DFT results

formula & symmetry & method & result \\
\hline
MgZr3Rh2 & P4mm & r2SCAN & mean Bader basin volume (Mg) 6.5 Å³; mean Bader basin volume (Zr) 18.6 Å³; mean Bader basin volume (Rh) 25.4 Å³ \\
Rb4LiCu3F12 & I4/mmm & r2SCAN & mean Bader basin volume (Rb) 21.4 Å³; mean Bader basin volume (Li) 3.6 Å³; mean Bader basin volume (Cu) 8.1 Å³; mean Bader basin volume (F) 13.3 Å³ \\
ZrMoZn & R-3m & r2SCAN & mean Bader basin volume (Zr) 16.0 Å³; mean Bader basin volume (Mo) 19.9 Å³; mean Bader basin volume (Zn) 16.8 Å³ \\
Zr6CoSb2 & P-62m & r2SCAN & mean Bader basin volume (Zr) 17.9 Å³; mean Bader basin volume (Co) 22.4 Å³; mean Bader basin volume (Sb) 30.6 Å³ \\